Computed values

crystal & symmetry & functional & result \\
\hline
AlGa5Sc4 & P4/m & r²SCAN & mean Bader charge (Sc) 1.47 e; mean Bader charge (Ga) -1.30 e; mean Bader charge (Al) 0.59 e \\
Ag2PdSr6 & P21/c & r²SCAN & mean Bader charge (Sr) 1.04 e; mean Bader charge (Pd) -2.12 e; mean Bader charge (Ag) -2.05 e \\
Ge5Yb3 & P-62m & r²SCAN & mean Bader charge (Yb) 1.40 e; mean Bader charge (Ge) -0.84 e \\
Ag6AuZn5 & Immm & r²SCAN & mean Bader charge (Ag) -0.19 e; mean Bader charge (Au) -0.53 e; mean Bader charge (Zn) 0.33 e \\